Calculated properties

formula & space group & case & method & remark & isotropic ²⁷Al hyperfine coupling a [MHz] & axial ²⁷Al hyperfine coupling b (A∥ = a + 2b) [MHz] \\
\hline
α-Al2O3 & R-3c & N_O-V_Al pair, charge -3, spin 1/2, about C1 symmetry, nucleus: Al with 1 N at 1.82 Å and 5 O at 1.89 to 2.01 Å, 1.82 Å from the atom with the most spin & r2SCAN on HSE06 geometries & the isotropic part lacks core polarization & -42.9 & -0.76 \\
w-AlN & - & Al_i, charge +2, spin 1/2, about C3v symmetry, nucleus: Al with 4 N at 1.83 to 2.21 Å and 1 Al at 2.41 Å, 2.41 Å from the atom with the most spin, mean of 3 alike & r2SCAN on HSE06 geometries & this charge is never the stable one; the isotropic part lacks core polarization & -15.4 & 4.79 \\